Calculated properties

Within Boltzmann equation in the hybrid HSE06, with Bi's mass set to 53, rhombohedral AlBiCdTe (No. 160) (temperature: 300, mass of: Bi, mass: 53.0) is found to have a mean lattice thermal conductivity at 300 K by the Boltzmann equation in HSE06, with one element's mass changed of 7.37 W/(m K), a lattice thermal conductivity in its best direction at 300 K by the Boltzmann equation in HSE06, with one element's mass changed of 7.76 W/(m K), a lattice thermal conductivity in its worst direction at 300 K by the Boltzmann equation in HSE06, with one element's mass changed of 6.58 W/(m K), a ratio of the best direction's lattice thermal conductivity to the worst's at 300 K by the Boltzmann equation in HSE06, with one element's mass changed of 1.18, a mean lattice thermal conductivity with one isotope of each element at 300 K by the Boltzmann equation in HSE06, with one element's mass changed of 7.51 W/(m K) and a mean width of the phonons, as a share of their frequency, at 300 K by the Boltzmann equation in HSE06, with one element's mass changed of 0.98 %.
Within Boltzmann equation in the hybrid HSE06, orthorhombic BCaGaO4 (No. 37) is found to have a share of the lattice thermal conductivity that is tunnelling between modes at 300 K by the Boltzmann equation in HSE06 of 12.98 %, a ratio of the best direction's lattice thermal conductivity to the worst's at 300 K by the Boltzmann equation in HSE06 of 1.32, a lattice thermal conductivity in HSE06 at 300 K in the worst direction of 3.09 W/(m K), a mean width of the phonons, as a share of their frequency, at 300 K by the Boltzmann equation in HSE06 of 2.44 % and a mean lattice thermal conductivity at 300 K by the Boltzmann equation in HSE06 of 3.52 W/(m K).
NaGaH4 (Cmcm) was studied in Boltzmann equation in r2SCAN, where its mean width of the phonons, as a share of their frequency, in r2SCAN at 300 K equals 23.6 %.
Within r2SCAN+U, monoclinic AgAsO4 (No. 15) is found to have a volume of 15.0 Å³ per atom.